First-principles data

According to r2SCAN+rVV10, one NH3 molecule in amorphous silicon oxycarbide with 9% C and no H (modelled as Si42C10O64) (at one cell's bottleneck, in a ring of 9 Si, 2 C and 7 O atoms, centred 1.71 Å from the nearest atom of the undisturbed glass, closest contact N to Si 1.90 Å) (remark: the glass is a bond-switching model; for the intact gas, which may also react with the glass) has a length of the hop over the barrier of 3.7 Å, a largest net move of an atom of the glass in the hop over the barrier of 0.5 Å, a barrier of that single hop from its shallower side (at coarser settings) of 0.58 eV and a barrier of that single hop from its deeper side (at coarser settings) of 1.09 eV. At the HSE06-D3(BJ)//r2SCAN+rVV10 with a CCSD(T) cluster correction level, the etch step (*Si)(*SiH)SiF2 + HF(g) + NH3(g) → (*Si)SiF3 + *SiH2 + NH3(g) (HF breaking the Si-Si chain bond, with NH3 as the proton's relay; once the site has reacted with 1 HF) on H-terminated Si(110) (one H per surface Si atom) (in-plane cell area of 1.25 nm²) (remark: r2SCAN+rVV10 missed its lab check on barriers) shows an activation barrier (from an intermediate) of 0.82 eV, a transition-state energy (relative to the separated reactants) of 0.15 eV, a reverse barrier (from the adsorbed products) of 1.28 eV and an overall barrier (largest rise from any state to a later one, desorption included) of 0.96 eV.